| compound | space group | method | result |
|---|---|---|---|
| Cu2HgO | I41/amd | r2SCAN | mean Bader basin volume (Cu) 14.3 Å³; mean Bader basin volume (Hg) 30.4 Å³; mean Bader basin volume (O) 10.9 Å³ |
| CsKHgS₂ | Cmme | r2SCAN+rVV10 | formation energy -0.98 eV per atom |